Simulation summary

1. Mo(C6H6)(CO)3* dissociation into Mo(CO)3* and C6H6* on Mo(110) with 9.1 preadsorbed NH per nm², 1.75 nm² cell: RPBE//rev-vdW-DF2 (remark: the layer rearranges into a lower form than its reference; counts from the reactant's rearranged layer; the top may be too high, as its layer is in a higher form than the reactant's; only an estimate, as no saddle converged) ETS − EIS, with the adsorbed reactant as initial state 1.80 eV
2. In-Ga-Zn oxide (amorphous, 3:1:1 metal atomic ratio), Ga atom (bonded to 4 O; 3.24 Å from the defect) at interstitial H (charge -1; as a hydroxyl; nearest metals Ga at 2.5 Å, In at 2.6 Å, In at 2.7 Å, Zn at 2.8 Å and In at 2.8 Å): HSE06 on r2SCAN geometries (remark: such values missed their lab check; a learned potential made the glass; it may ionize in a larger cell; metals trap two of the electrons, and in HSE06 such forms are almost never as stable as charge +1) ⁷¹Ga quadrupolar coupling constant C_Q -17.8 MHz
3. monoclinic Ga2O3, F–In complex (F_O–In_Ga), charge +1, on the Ga site with 6 O at 1.94 to 2.07 Å and the O site with 3 Ga at 1.84 to 1.94 Å, atom: In with 5 O at 2.05 to 2.17 Å and 1 F at 2.23 Å, part of the defect: r2SCAN ΔSCF (remark: such values missed their lab check, which had only other elements) In 3d binding energy minus that of indium substituting for gallium in charge state 0 0.80 eV, initial-state In 3d binding-energy shift with respect to the In_Ga defect with charge 0 0.77 eV, final-state relaxation contribution to the In 3d BE shift (reference: In on the Ga sublattice at charge 0) 0.03 eV
4. bare rutile TiO2(110), ordered monolayer of the phosphonic acid C2H7O3P (R-PO(OH)2 → RPO3H* + H*, R = ethyl, H* on a surface anion), 3.49 molecules per nm², 2 per cell: BEEF-vdW on rev-vdW-DF2 geometries (remark: this kind of calculation missed its lab check; sensitive to the slab's thickness; such changes were mostly too negative; protons moved, so the layer isn't quite the equation's product) surface-dipole contribution to the work function change on coating (vacuum-level step, no band bending) -1.58 eV
5. Ga-O cleavage by aqueous HO2⁻ (O-O bond preserved) in a Ga(OH)2(H2O)-OGa(OH)2(H2O) cluster representing Ga2O3, 3 further explicit waters, etchant at 1 mol/L, a path on which the metal first binds the new group: r2SCAN-D4/SMD//B3LYP-D4 (remark: this method missed its lab check; includes the metal's uptake of water; the metal may hold too few waters; forms with a further bridge, which can be much lower, were left out) G_rel of the Ga–O bond-forming, H-transfer transition state TS1 (25 °C, zero at separated reactants) -32.6 kJ mol⁻¹, ΔG of the intermediate vs. separated reactants (bond intact, new ligand other than H2O on the metal, 25 °C) -59.2 kJ mol⁻¹, Gibbs free energy change ΔG on going from the separated reactants to the second TS (Ga–O scission) at 25 °C -24.1 kJ mol⁻¹
6. Si3N4/Al0.25Ga0.75N (polar faces), N atom (bonded to 2 Si at 1.73 to 1.74 Å and 1 Ga at 1.88 Å; 2.9 Å from the defect's centre; 1.1 Å into the amorphous Si3N4 from the interface at the metal face (0001) of Al0.25Ga0.75N) at an N dangling bond (backed by two Si and one Ga) (charge -1; 1.3 Å into the amorphous Si3N4 from the interface at the metal face (0001) of Al0.25Ga0.75N) in a stack: r2SCAN ΔSCF on HSE06 geometries (remark: atoms' shifts narrowly missed their lab check; one small model of the interface) N 1s binding energy shift with respect to the same atom without the defect -0.56 eV
7. 2H-WSe2 (P63/mmc) with Sb on 6.25% of the Se sites (2.0×10²¹ cm⁻³), bulk layered crystal, periodic array of neutral dopants, at the undoped r2SCAN+rVV10 lattice, no spin-orbit coupling: r2SCAN on r2SCAN+rVV10 geometries (remark: the same calculation in HSE06 missed its lab check) calculated energy gap change of the dopant-free host with an equal number of holes in a homogeneous neutralizing background 0.015 eV
8. bare Ir(111) surface, ordered monolayer of the carboxylic acid C13H10O2 (R-COOH → RCOO* + ½ H2, R = biphenyl-4-yl), 4.49 molecules per nm², 2 per cell: BEEF-vdW on rev-vdW-DF2 geometries (remark: this kind of calculation missed its lab check; such changes were mostly too negative) work function shift ΔΦ on coating -2.31 eV
9. O vacancy with added NH near the interface of amorphous HfO2 on amorphous In2O3, 2.4 Å into the amorphous In2O3 from interface 1: r2SCAN (remark: one site in one model; the glass itself may hold the carrier; the passivant doesn't stay bonded at the defect; includes a wider rearrangement of the stack; the same calculation in HSE06 missed its lab check) (+3/+2) charge transition level above the a-In2O3 VBM 0.77 eV, (+2/0) charge transition level above the a-In2O3 VBM 1.04 eV
10. Tm-doped m-Hf0.5Zr0.5O2 (P21/c), 6.25 cat% Tm, with 1.56% compensating O vacancies, stress-free, one quasi-random Hf15Zr15Tm2O63 cell: PBEsol (remark: not checked against measurements) relative energy with respect to the ferroelectric Pca2_1 phase -47.7 meV per formula unit
11. clean β-Si3N4(0001) surface, Al atom (bonded to 3 C, and to N of the surface) of intact adsorbed AlEt3, coverage 0.67 per nm²: r2SCAN ΔSCF on r2SCAN+rVV10 geometries (remark: its lab check passed, but had no case like this; the surface is metastable, as it has a lower form; its calibration, in a metal, may not carry over; at best metastable, as a reacted form is lower) Al 2p3/2 core-level binding energy (CLBE, from the surface's pre-adsorption vacuum level, aligned to one measured peak) 79.40 eV
12. P42/nmc-phase HfO2 whose cation sites are 6.25% Y and whose O sites are 1.56% vacant, the vacancies compensating the dopant, clamped to the polar phase's (001) plane at -2% biaxial strain, in its own lowest orientation, one quasi-random Hf30Y2O63 cell: HSE06 on r2SCAN+rVV10 geometries (remark: not checked against measurements) calculated bandgap (counting any defect levels) 6.00 eV
13. IrSi [Pnma, no. 62], Zr substitutional on Si (Zr_Si), rich limits set by the pure elements or spontaneous vacancies, ignoring other compounds: optB86b-vdW on r2SCAN geometries (remark: not checked against measurements) defect formation energy of dissolved Zr, Ir-rich chemical potentials, bulk Zr reference -0.61 eV, defect formation energy of dissolved Zr, Si-rich chemical potentials, bulk Zr reference 0.69 eV
14. monoclinic O2Zr, N–Sc complex (N_O–Sc_Zr), in its lowest form at each charge: HSE06 (remark: the supercell may bias an open shell's anisotropy; not checked against measurements) ∂E^f/∂ε_biax, (001) plane, tensile ε > 0, q = +1, EF = VBM -8 meV/%, slope of defect formation energy vs. tensile strain, uniaxial stress along [100], charge +1, Fermi level at the valence band edge -20 meV/%
15. vacant O site near the interface of orthorhombic-phase HfO2(100) on amorphous SiO2, 3.0 Å into the orthorhombic HfO2 from interface 1, at a site bonded to 4 Hf: TASK (remark: one site in one model; the same calculation in HSE06 missed its lab check) (+2/+1) charge transition level above the VBM of orthorhombic HfO2 3.50 eV, (+1/0) charge transition level above the VBM of orthorhombic HfO2 3.75 eV, (0/-2) charge transition level above the VBM of orthorhombic HfO2 4.98 eV
16. near-interface hydrogen interstitial in a-Al2O3/ML-MoS2, 5.7 Å into the amorphous Al2O3 from interface 2, bonded to 1 O at charge +1, bonded to 2 Al at charge -1: HSE06+D3(BJ) (remark: one site in one model) net spin moment of the cell at charge 0 1 μB, d(H–Al), shortest bond of the H atom, q = 0 1.911 Å, IAO partial charge on H (charge state 0) 0.07 e, peak single-atom spin from Hirshfeld population analysis, on H, in the 0 charge state 0.46 μB
17. nitrogen-vacancy–hydrogen complex near the interface of SiO2-capped polar GaN, 1.3 Å into the GaN from interface 1, the Ga face, (0001), of GaN against SiO2: r2SCAN (remark: one site in one model; the defect moves or rebonds away from this site; includes a wider rearrangement of the stack; an unsure charge correction; the passivant doesn't stay bonded at the defect; its depth differs with its charge; not checked against measurements) H binding energy, EF at the valence band top of GaN, reference interstitial H 4.8 Å into GaN, positive when bound 0.18 eV
18. amorphous indium-gallium oxide (1:5 In:Ga), O atom (bonded to 1 In and 2 Ga; 3.83 Å from the defect) at an O vacancy (charge 0; the missing O was bonded to 3 Ga; nearest metals Ga at 1.9 Å, Ga at 2.2 Å, Ga at 2.4 Å, Ga at 2.6 Å and Ga at 3.9 Å): r2SCAN (remark: such values missed their lab check; a learned potential made the glass) ¹⁷O quadrupole coupling C_Q (eQV_zz/h) 4.84 MHz, asymmetry parameter η of the electric field gradient tensor 0.54
19. bare InP(110), etch step *In + *PH2 + HBr(g) → *In-Br + PH3(g) (HBr turning PH2 into PH3; once the site has reacted with 2 HBr), 1.47 nm² cell: transition-state theory on RPBE//r2SCAN+rVV10 (remark: not checked against measurements; a lower path may exist; the reference surface relaxed to a lower form) log10 of the pseudo-first-order rate constant in s⁻¹ per free site, from the gas at 1 Torr and 250 °C -0.6, log10 of the pseudo-first-order rate constant in s⁻¹ per free site, from the gas at 1 Torr and 600 °C 1.0
20. deprotonation of [WO(C6H4O2)(C6H5O2)(OH)] to [WO(C6H4O2)2(OH)]⁻ and H⁺ in aqueous solution, ligand, in any protonation state: catecholate: PBE0-D3(BJ)/SMD//B3LYP-D4 with no outer waters and a literature proton hydration energy (remark: the same calculation in ωB97M-V/SMD missed its lab check; the method's mean absolute error on like measurements is 4.1 log units) pK_a at 25 °C 0.1
21. decomposition of Al(Me-amd)(CH3)2* to Al(CH3)2* + Me-amd* on the Al-terminated (10-11) face of Ni2Al3, Me-amd: N,N'-dimethylacetamidinate: rev-vdW-DF2 (remark: this method missed its lab check) ETS − EIS, with the adsorbed reactant as initial state 0.53 eV, transition-state energy relative to the gas-phase reactant -1.73 eV
22. unsupported 6-cation-layer slab model of the rutile (P42/mnm) SnO2 (110) surface, 2×1 cell, bare, doped with 1 Zn for Sn and 1 O vacancy per 43 Å² cell, dopants in the outermost cation layer: one-shot HSE06 on r2SCAN+rVV10 orbitals and geometries (remark: not checked against measurements; the k-mesh can miss a band edge) ionisation energy I for the face near the dopant sites 7.86 eV, E_vac − E_VBM at the far surface 8.54 eV, χ (dopant-side surface) 5.61 eV, far-side electron affinity 6.30 eV, calculated bandgap (counting any surface states) 2.25 eV
23. Al2Sc [Fd-3m, no. 227], free-standing [110] nanowire (d = 0.8 nm), 15 atoms per repeat, as Al10Sc5: r2SCAN (remark: this method missed its lab check on elements' work functions; magnetic here, unlike the bulk, perhaps spuriously) WF 3.62 eV
24. SiO2(101) (α-cristobalite) with a trimethylsilyl (TMS) coverage of 2.4 nm⁻², bound through O, and an OH coverage of 2.4 nm⁻², etch step (*O)Si(CH3)3 + HF(g) + MeOH(g) → (*O)SiF(CH3)2 + CH3OH(g) + CH4(g) (HF replacing CH3, with MeOH as the proton's relay), 1.63 nm² cell: ωB97M-V//r2SCAN+rVV10 with a CCSD(T) cluster correction (remark: r2SCAN+rVV10 missed its lab check on barriers) activation barrier relative to the adsorbed state 2.43 eV, TS energy relative to separated reactants 1.22 eV, reverse activation energy from the adsorbed products 3.93 eV